Crystal; Case; Method; Remark; log10 θ_mol,eq (fractional, non-reactive) at 250 °C
amorphous SiO2 with 4.1 OH/nm²; "(1-ethyl-1,4-cyclohexadiene)(ethylbenzene)ruthenium adsorbed on a full inhibitor layer of acetic acid (bound by AcOH + OH* → C2H3O2* + H2O; 3.4 per nm²), less one molecule per cell,, 1.45 nm² supercell, gas pressure 10 Pa"; transition-state theory on rev-vdW-DF2//r2SCAN+rVV10; "not checked against measurements; crowded by its periodic images; one patch of a glass that a learned potential made; the slab has a lower form; with estimated vibrations"; -8.9